{"formula": "bixbyite In2O3", "sg": "Ia-3", "case": "Bi on In's site, charge +1, spin 1/2, on the In site with 6 O at a mean 2.19 Å, about C2 symmetry, nucleus: In with 6 O at 2.15 to 2.20 Å, 3.89 Å from the atom with the most spin, mean of 2 alike", "xc": "HSE06", "remark": "the isotropic part lacks core polarization", "smallest-magnitude principal value of the ¹¹⁵In hyperfine tensor [MHz]": 15.2, "¹¹⁵In A-tensor principal component (middle in magnitude) [MHz]": 15.5, "principal ¹¹⁵In hyperfine coupling constant of largest magnitude [MHz]": 19.2}